Q: What does HSE06 ΔSCF on r²SCAN+rVV10 geometries give for a surface Zn atom (bonded to 4 O; 1.3 Å below the adsorbate-free surface's top heavy atom; one of 2 alike) beside intact adsorbed H2O on hydroxylated wurtzite ZnO(0001), with 5.6 bridging OH per nm² (coverage 0.92 per nm²) (remark: the slab has an unscreened polarization field; the slab's own field lowers the top's lines by roughly 0.2 eV against the substrate's; a bond of the surface opens)?
A: The zinc 2p3/2 core-electron binding energy shift (ΔCEBE) from the same level in the substrate is 0.50 eV.

Task: estimate the PBEsol ΔSCF on r²SCAN+rVV10 geometries result for a Zn atom (bonded to 2 O of the surface) of the adsorbed product of the step O-ZnCl* + H → O-Zn* + HCl (earlier: ZnCl2 binds at O-H and loses Cl as HCl) on α-cristobalite SiO2(101) with 4.9 single silanols per nm² (coverage 0.61 per nm²) (remark: not checked against measurements; the product may have lower forms; about the mean of a spin-split line).
Answer: Zn 2p3/2 binding energy shift relative to Zn bonded to 2 Cl in gas-phase ZnCl2 -2.22 eV

Q: What does HSE06 ΔSCF on r²SCAN+rVV10 geometries give for a Zn atom (in C2H5Zn; bonded to C, and to 3 S of the surface) of the adsorbed product of the step S-H* + ZnEt2 → S-ZnEt* + C2H6 on zinc-blende ZnS(110) with one H2S per top-layer Zn, one third dissociated to SH + H (0.82 nm⁻² coverage) (remark: its lab check passed, but had no case like this; the surface is metastable, as it has a lower form; the product may have lower forms)?
A: The zinc 2p3/2 core-electron binding energy shift (ΔCEBE) from the same level in the substrate is -0.71 eV.

Task: estimate the r²SCAN ΔSCF on r²SCAN+rVV10 geometries result for a Zn atom (bonded to 2 C, and to O and Hf of the surface) of intact adsorbed ZnMe2 on hydroxylated m-HfO2(-111) with terminal and bridging OH coverages of 2.3 and 2.3 nm⁻² (0.76 nm⁻² coverage) (remark: not checked against measurements).
Answer: core-level Zn 2p3/2 binding-energy shift (relative to Zn bonded to 2 C in gaseous ZnMe2) -1.90 eV, initial-state part of the Zn 2p3/2 shift (relative to Zn bonded to 2 C in gaseous ZnMe2) -0.46 eV and final-state (screening) part of the Zn 2p3/2 shift (relative to Zn bonded to 2 C in gaseous ZnMe2) -1.44 eV